dissociation of adsorbed CH₃CH(CH₃)OH into adsorbed CH₃CH(CH₂)OH and H on I-precovered Mo(110) (5.3 I atoms per nm²), 1.12 nm² cell | optB88-vdW//rev-vdW-DF2 (remark: the same calculation in rev-vdW-DF2 missed its lab check on clean surfaces' barriers; the barrier may be too high, as the path starts above the reactants' lowest state) | reaction barrier measured from the adsorbed reactant 1.24 eV | apparent activation energy relative to the gas-phase reactant 0.44 eV | E_TS(covered) − E_TS(clean), both relative to the gas phase 0.75 eV
dissociation of adsorbed CH₃CH(CH₃)OH to adsorbed CH₃CH(CH₂)OH and H on Ir(111) with 3.1 preadsorbed acetylacetonate ligands per nm², 1.61 nm² cell, acac: acetylacetonate | rev-vdW-DF2 (remark: this method missed its lab check on clean surfaces' barriers; the layer has a lower arrangement that the search missed; the layer rearranges into a higher form than its reference, and a lower one may exist; the search may have missed a lower arrangement of the layer) | reaction barrier measured from the adsorbed reactant 1.38 eV | apparent activation energy relative to the gas-phase reactant 0.86 eV
RhF₆* → RhF₅* + F* on Rh(111) precovered with 9.9 F/nm², 1.01 nm² cell | RPBE//rev-vdW-DF2 | reaction barrier measured from the adsorbed reactant 1.47 eV
reaction Al(CH3CH(CH2)CH3)3* → Al(CH3CH(CH2)CH3)2* + CH3CH(CH2)CH3* on Al-terminated RuAl(100) precovered with 1.9 Me-amd per nm², 1.61 nm² cell, Me-amd: N,N'-dimethylacetamidinate | rev-vdW-DF2 (remark: this method missed its lab check on clean surfaces' barriers; the barrier may be far too high, as the path may not begin at the reactant's lowest pose; the saddle has no imaginary mode on a rigid slab) | reaction barrier measured from the adsorbed reactant 0.61 eV
the reaction Ru(acac)2(CO)2* → Ru(acac)(CO)2* + acac* on Ru(10-15) precovered with 5.9 Al per nm², 1.69 nm² cell, acac: acetylacetonate | optB88-vdW//rev-vdW-DF2 (remark: the same calculation in rev-vdW-DF2 missed its lab check on clean surfaces' barriers; the barrier may be too high, as the path starts above the reactants' lowest state; an earlier saddle may be higher) | reaction barrier measured from the adsorbed reactant 0.54 eV | apparent activation energy relative to the gas-phase reactant -4.05 eV